DFT results

LaCuS$_{2}$(11$\bar{2}$0) (space group #156), 10.1 Å thick | TASK | IP 3.71 eV
Cu$_{2}$Ge(100) (space group #129), 9.2 Å thick | DFT (r2SCAN) | surface energy γ 1.23 J/m²
Ca$_{2}$Pb$_{3}$As$_{3}$O$_{12}$Br (space group #176) | MACE-MPA-0 (machine-learned potential) | formation energy from the elements -1.87 eV per atom
Mg$_{2}$ZrTi, (110)-oriented slab, ≈8 Å thick, Mg → Li substitution at the outermost Mg sites | hybrid DFT (HSE06) (remark: doubtful: the cells may be in different spin or electronic states, so their differences needn't come from the stated change) | WF 3.14 eV
SrSc$_{2}$TiO$_{6}$ (space group #31), K replacing Sr, 1-in-4 replacement | hybrid DFT (HSE06) | substitutional energy 4.65 eV
YRh$_{4}$Si$_{2}$ (space group #136), neutral Si vacancy defect, 28 atoms/cell | hybrid DFT (HSE06) | average DOS within approximately ±0.4 eV of the Fermi level 0.477 states/eV per atom
BaAlGa3O7 (space group P63) | MACE-MPA-0 (machine-learned potential) | VRH shear modulus G 66.56 GPa | Young's modulus (Voigt–Reuss–Hill average) 170.8 GPa | highest phonon frequency at q = 0 for the cell used in the calculation 728.6 1/cm | mixing energy relative to BaGa$_{4}$O$_{7}$ and BaAl$_{4}$O$_{7}$ in the P63/m structure -5.575 meV per atom | Poisson's ratio (Hill) 0.283 | v$_{L}$ (polycrystal) 6.505 km s⁻¹
Li$_{2}$MnBr$_{4}$ (space group #38) | mBEEF | net spin magnetization integrated over the cell 20 μ_B | maximum site-projected spin moment 4.563 μ_B
TiV$_{2}$Ir(110) (space group #216), 6.4 Å thick | hybrid DFT (HSE06) | average DOS within approximately ±0.2 eV of the Fermi level 0.643 states/eV per atom
Zr4TiZn (space group P4/mmm) | GAM (remark: doubtful: it includes the strain energy of another functional's geometry) | formation energy from the elements -0.02 eV per atom
CaCrP$_{2}$O$_{7}$ (space group #2), neutral O vacancy defect (site 1 of 7), 44 atoms/cell | DFT (r2SCAN) (remark: not the ground state) | average outward breathing displacement of the defect's nearest neighbours -0.336 Å | maximum host-atom displacement 0.422 Å
O3-NaTiS2 (space group R-3m), (11-20) surface, 13.9 Å film | DFT-PBEsol | surface energy γ 0.64 J/m²
TaNbN2 (space group P3m1), Ti substituting for Nb (site 4 of 4), 8.33% Ti | HISS | average DOS within approximately ±0.4 eV of the Fermi level 0.148 states/eV per atom
Na$_{2}$Fe$_{2}$OSe$_{2}$(100) (space group #139), 8.0 Å thick | DFT (r2SCAN) | average DOS within approximately ±0.2 eV of the Fermi level 0.197 states/eV per atom | spin polarisation in the vicinity of the Fermi level -97.72 % | maximum site-projected spin moment 3.457 μ_B
Si$_{2}$CGe(110) (space group #42), 4.9 Å thick | DFT (r2SCAN) | conduction band minimum below the vacuum level 4.67 eV
LaNiO$_{6}$I (space group #149) | DFT (r2SCAN) | net magnetic moment μ 0.22 μ_B/atom
HfMnAu$_{4}$ (space group #123) | DFT-PBEsol | mean atomic volume 17.1 Å³ per atom
Hg$_{2}$Zn$_{2}$S$_{3}$Te (space group #6), Sb replacing Te (next to 3 Hg and 1 Zn), 1-in-4 replacement | OFR2 (remark: doubtful: it includes the strain energy of another functional's geometry) | substitutional energy 0.79 eV
BaV$_{2}$CoO$_{8}$(10$\bar{1}$0) (space group #147), 4.5 Å thick | DFT (LDA) | IP 7.04 eV
Mn$_{2}$PdNi$_{9}$ (space group #123) | DFT-PBEsol | average DOS within approximately ±0.4 eV of the Fermi level 1.314 states/eV per atom | spin polarisation in the vicinity of the Fermi level -14.48 % | VRH shear modulus G 98.36 GPa | Young's modulus (Voigt–Reuss–Hill average) 254.0 GPa | elastic stiffness constant C$_{11}$ 280.0 GPa | elastic stiffness constant C$_{12}$ 170.1 GPa
Ta$_{4}$NbW$_{11}$ (space group #115), neutral Ta vacancy defect (next to 8 W), 32 atoms/cell | r2SCAN+SOC | average DOS within approximately ±0.4 eV of the Fermi level 0.541 states/eV per atom
Ga$_{2}$GeO$_{5}$ (space group #58), Fe replacing Ge, 1-in-4 replacement | DFT-PBEsol | substitutional energy 2.71 eV
Zr$_{2}$O(11$\bar{2}$0) (space group #164), 8.2 Å thick | DFT (r2SCAN) | mean NN distance 2.173 Å | extent of the slab's atomic coordinates along the surface normal 6.430 Å | shortest interatomic distance d$_{min}$ 2.119 Å
Ta$_{2}$CrS$_{5}$Se (space group #8) | rVV10 | formation energy from the elements -0.95 eV per atom